Calculated properties

Within DFT (PBE), zinc blende GaP (110) in F-43m, cubic (7.8 Å thick layer) is found to have a surface energy of 0.73 J/m². Measurements on it find a surface energy of 1.5 J/m² (single crystal, (110) face, indentation bend fracture).
Cd2HgS2Se (11-20) in P3m1, trigonal (4.3 Å thick layer) was studied in DFT (PBE), where its surface energy equals 0.20 J/m².
Within MACE-MPA-0 (machine-learned potential), GeNiPtSi (110) in P4mm, tetragonal (9.4 Å thick layer) is found to have a surface energy of 0.75 J/m².
CoNi2Si6 (001) in Immm, orthorhombic (5.7 Å thick layer) was studied in PET-OMat-S (machine-learned potential), where its surface energy equals 1.40 J/m².